[DFT-PBEsol] (110)-oriented Y2ScInN4 surface (space group No. 99), 9.5 Å film: E_vac − E_CBM = 2.4 eV
[DFT (LDA)] (11-20)-oriented LiGaGe surface (space group No. 186), 4.2 Å film: E_vac − E_CBM = 3.5 eV
[PBE+D3] Hg3O2Cl2 (space group P21/c), (001) surface, 9.6 Å film (remark: doubtful: the cells may differ in a second way, such as a distortion that only some of them made, so their differences needn't come from the stated change): E_vac − E_CBM = 5.2 eV
[DFT-PBEsol] (010)-oriented Ba2Sn surface (space group No. 62), 11.1 Å film: E_vac − E_CBM = 2.3 eV
[DFT-HSE06] BN (space group No. 187), two-dimensional (2D) nanosheet, 3 layers: E_vac − E_CBM = 0.8 eV [expt.: BN (cubic, F-43m): electron affinity = -0.3 eV]
[DFT-PBE] AlBAsSb (space group R3m), (11-20) surface, 5.8 Å film: E_vac − E_CBM = 4.1 eV
[DFT-PBEsol] (110)-oriented AlSb surface, 10.9 Å film: E_vac − E_CBM = 4.4 eV [expt.: electron affinity = 3.65 eV (single crystal, (110) face, photoelectric threshold minus gap)]
[DFT (LDA)] HfSn2Se6 (space group C2/m), sheet, 2 layers: E_vac − E_CBM = 5.9 eV